Calculations on Na₂LiMn(CO₃)(PO₄) [P1, #1] with HSE06, on the structure from r2SCAN+U, of the electrons alone, at long wavelengths yield a birefringence of 0.060 and a refractive index of 1.571.
With AMSET in r2SCAN with spin-orbit coupling, we obtain for ordered Ba₀.₅Ca₀.₅Ga₂O₄ [Imm2, #44] (temperature: 300, carriers: electrons, doping: 19) a mobility of electrons at 300 K by AMSET of 36 cm²/(V s), a Seebeck coefficient with 10¹⁹ electrons per cm³ at 300 K by AMSET of -156 μV/K and a peak power factor with electrons at 300 K by AMSET of 3.1 μW/(cm K²).
With DFT (r2SCAN), we obtain for Li₃Ba₂TaN₄ [C2/c, #15] a formation energy of -1.03 eV/atom.
Calculations on Ag₂MgGeTe₄ [I4̄, #82] with MPB, on r2SCAN with the gap of HSE06 yield a shortest wavelength at which a waveguide's dispersion is anomalous of 1436 nm.
Calculations on Dy₆NpO₁₂ [R3̄, #148] with DFT (r2SCAN) (remark: 4f moments left out; the magnetic order is undecided) yield a magnetic moment of 0.05 μB/atom.
With DFT (r2SCAN), we obtain for the (011̄1) surface of Zr₆Ti₁₂O [R3̄m, #166] a surface energy of 1.85 J/m2.
Calculations on CaAs₂P [P1̄, #2] with hybrid DFT (HSE06) yield a computed least direct gap of 0.19 eV and a computed band gap with spin-orbit coupling of 0.19 eV.
Calculations on Sc₃InS₆ [R3, #146] with DFT (r2SCAN) yield a formation energy of -1.80 eV/atom.